{"compound": "Ag2SnGeSi2P6", "space_group": "P1", "method": "DFT-PBEsol", "longitudinal sound speed in the polycrystalline material [km s⁻¹]": 5.396, "transverse wave speed c_T in a polycrystalline solid [km s⁻¹]": 2.773, "θ_D from elastic constants [K]": 336.8}
{"compound": "CaPd₄Bi₂", "space_group": "P4₂/mnm", "system": "(100) surface plane, 8.0 Å film", "method": "hybrid DFT (HSE06)", "computed VBM–CBM gap [eV]": 0.00}
{"compound": "HfTa₆Mo₂", "space_group": "C2/m", "method": "hybrid DFT (HSE06)", "near-Fermi-level density of states (DOS, window half-width ≈ 0.2 eV) [states/eV per atom]": 0.772}
{"compound": "CaSnS₂", "space_group": "P4/nmm", "system": "(101) surface plane, 7.6 Å film", "method": "MACE-MPA-0 (machine-learned potential)", "surface energy per unit area [J/m²]": 0.44}
{"compound": "Ir₂Rh", "system": "(001)-oriented film, about 11 Å thick, with Co for the outermost Rh", "method": "DFT-PBEsol", "computed VBM–CBM gap [eV]": 0.00}
{"compound": "InGa₂AlO₆", "space_group": "C2/c", "system": "(100) surface plane, 9.3 Å film", "method": "DFT-PBEsol", "E_vac − E_VBM [eV]": 7.28}
{"compound": "LaTeO4F", "space_group": "C2/m", "system": "(010) surface, 7.6 Å film", "method": "DFT-PBEsol", "conduction band minimum below the vacuum level [eV]": 4.37}
{"compound": "AgTlGeF₆", "space_group": "F4̄3m", "system": "neutral antisite silver on the thallium sublattice (Ag_{Tl}), 36-atom cell", "method": "DFT (r2SCAN)", "computed largest spacing between adjacent energy levels near the Fermi level [eV]": 3.254, "computed energy gap between occupied and unoccupied states [eV]": 3.254}
{"compound": "SnCl₂", "space_group": "C2/m", "system": "neutral copper interstitial (Cuᵢ), 27-atom cell", "method": "r2SCAN+rVV10", "net spin magnetisation per cell [Bohr magnetons]": 1, "largest atomic spin magnetic moment [Bohr magnetons]": 0.216}
{"compound": "V₅GaAl₂", "system": "(100)-oriented film, about 9 Å thick ({110} on the underlying tetragonal axes), with In for the outermost Al", "method": "hybrid DFT (HSE06)", "near-Fermi-level density of states (DOS, window half-width ≈ 0.2 eV) [states/eV per atom]": 0.469}
{"compound": "HfTiSnS₆", "space_group": "Cm", "system": "nanosheet, 2 layers", "method": "r2SCAN+D3(BJ)", "energy of cleavage [J/m²]": 0.36}
{"compound": "In3GaNAs3", "space_group": "Cm", "system": "(010) surface, 4.0 Å film", "method": "hybrid DFT (HSE06)", "computed minimum direct band gap [eV]": 2.500}
{"compound": "Ga₃PAs₂", "space_group": "C222₁", "system": "neutral antisite arsenic on the gallium sublattice (As_{Ga}) (next to 2 As and 2 P), 24-atom cell, from the pure elements", "method": "r2SCAN+D3(BJ)", "remark": "doubtful: it includes the strain energy of another functional's geometry", "formation enthalpy [eV]": 2.60}
{"compound": "ThNAt", "space_group": "P4/nmm", "system": "nanosheet, 1 layer", "method": "r2SCAN+D3(BJ)", "energy of cleavage [J/m²]": 0.29}
{"compound": "CrCo2Ga", "space_group": "Fm-3m", "method": "PBEsol+DMFT", "maximum long-time d-shell magnetic moment in the paramagnetic phase [Bohr magnetons]": 2.431, "max. instantaneous d moment [Bohr magnetons]": 2.961}
{"compound": "AuCu₅", "space_group": "P6̄2m", "system": "(101̄0) surface plane, 15.6 Å film", "method": "HSEsol", "remark": "doubtful", "near-Fermi-level density of states (DOS, window half-width ≈ 0.2 eV) [states/eV per atom]": 0.236}
{"compound": "La₂NiAu₃Ge₄", "space_group": "P4̄m2", "system": "neutral germanium vacancy (V_{Ge}) (site 2 of 3), 30-atom cell", "method": "HSE12s", "near-Fermi-level density of states (DOS, window half-width ≈ 0.4 eV) [states/eV per atom]": 0.393}
{"compound": "ZrGa₂Al", "space_group": "I4̄m2", "system": "(100) surface plane, 5.8 Å film", "method": "hybrid DFT (HSE06)", "remark": "doubtful: it includes the strain energy of another functional's geometry", "surface energy per unit area [J/m²]": 1.75}
{"compound": "Zr₃AlN", "space_group": "Cmcm", "system": "substitutional lead on the zirconium site (Pb_{Zr}) (14-fold site), 16.7% Pb", "method": "optB88-vdW", "near-Fermi-level density of states (DOS, window half-width ≈ 0.4 eV) [states/eV per atom]": 0.615}
{"compound": "V₆MnIn", "space_group": "Pm3̄", "system": "neutral antisite vanadium on the manganese sublattice, 32-atom cell, from the pure elements", "method": "DFT (r2SCAN)", "formation enthalpy [eV]": -0.07}
{"compound": "AgAu₄Sn", "space_group": "C2/m", "method": "DFT-PBEsol", "near-Fermi-level density of states (DOS, window half-width ≈ 0.4 eV) [states/eV per atom]": 0.268, "energy relative to the composition-weighted average of Ag₅Sn and Au₅Sn in their C2/m forms [meV/atom]": -28.88}
{"compound": "ZrTi₂Nb₂N₅", "space_group": "I4mm", "system": "(110) surface plane, 8.7 Å film", "method": "DFT (r2SCAN)", "⟨d_NN⟩ [Å]": 2.104, "film thickness t from the outermost nuclear positions [Å]": 7.135, "separation of the closest pair of atoms [Å]": 1.955}
{"compound": "MoW3Pt8", "space_group": "C2/m", "method": "DFT-PBEsol", "V/N [Å³ per atom]": 14.9}
{"compound": "InGa₃Al₂P₆", "space_group": "C2", "system": "neutral antisite indium on the aluminum sublattice (In_{Al}), 36-atom cell", "method": "hybrid DFT (HSE06)", "computed largest spacing between adjacent energy levels near the Fermi level [eV]": 2.252, "computed energy gap between occupied and unoccupied states [eV]": 2.252}
{"compound": "CdBiS₂Cl", "space_group": "C2/m", "system": "(110) surface plane, 11.3 Å film", "method": "MS-PBEl", "remark": "doubtful: it includes the strain energy of another functional's geometry", "surface energy per unit area [J/m²]": 0.19}
{"compound": "VMoN2", "space_group": "P-6m2", "system": "(11-20) surface, 8.4 Å film", "method": "EV93", "near-Fermi-level density of states (DOS, window half-width ≈ 0.2 eV) [states/eV per atom]": 0.460}
{"compound": "Hf₄NbC₂N₃", "space_group": "C2/m", "method": "HLE17", "near-Fermi-level density of states (DOS, window half-width ≈ 0.4 eV) [states/eV per atom]": 0.310}
{"compound": "Hf₄MnRh₃", "space_group": "P4/mmm", "system": "substitutional cobalt on the rhodium site (Co_{Rh}) (next to 8 Hf and 6 Rh), 1 in 12", "method": "BEEF-vdW", "near-Fermi-level density of states (DOS, window half-width ≈ 0.4 eV) [states/eV per atom]": 0.677, "electron spin polarization in an energy window around E_F [%]": -0.05, "largest atomic spin magnetic moment [Bohr magnetons]": 0.997}
{"compound": "Ca₂N", "system": "(112̄0)-oriented film, about 7 Å thick, with Ba for the outermost Ca", "method": "DFT (LDA)", "near-Fermi-level density of states (DOS, window half-width ≈ 0.2 eV) [states/eV per atom]": 0.444}
{"compound": "TaAu₅", "space_group": "P4/mmm", "system": "(110) surface plane, 4.1 Å film", "method": "DFT-PBEsol", "surface energy per unit area [J/m²]": 1.51}
{"compound": "In₃BiTe₄", "space_group": "I4/mmm", "system": "neutral antisite bismuth on the tellurium sublattice (Bi_{Te}) (next to 1 Bi and 5 In), 32-atom cell, from the pure elements", "method": "DFT-PBEsol", "formation enthalpy [eV]": 0.53}
{"compound": "PtSSe", "space_group": "R-3m", "system": "sheet, 1 layer", "method": "rVV10", "ΔE_f [eV/atom]": -0.27}